Cd4SSeTe2 [Pmm2, orthorhombic] | vdW-DF-C09 | volume: 24.3 Å³/atom
InPd [R-3m, rhombohedral] | HSEsol | calculated band gap: 0.00 eV; vs measured: InPd (B2, Pm-3m): band gap = 0 eV (a metal, no gap)
K2TlPO4 [Imm2] | r2SCAN+D3(BJ)-ATM | lowest optical phonon at the zone centre (negative if imaginary): 50.10 cm⁻¹ | mean electronic relative permittivity: 3.049 | long-wavelength refractive index (mean over directions): 1.746
inverse Heusler Mn2NiGa [F-43m] | HSEsol | net moment: 2.25 μB/atom
ordered Ta1.5Nb2.5Pt [Amm2, orthorhombic], shear strain of +3.6% between the [010] and [100] directions | r²SCAN (remark: without LO-TO splitting) | top optical phonon: 238 cm-1
HfNSc [P-6m2, hexagonal] | HSE | energy of formation: -1.28 eV/atom
BrH4ILiNaO2 [Pm, monoclinic] | LDA (remark: doubtful: it includes the strain energy of another functional's geometry) | energy of formation: -1.44 eV/atom
Ce3SnO8 [Pm-3m] | r2SCAN+rVV10 | energy of formation: -3.22 eV/atom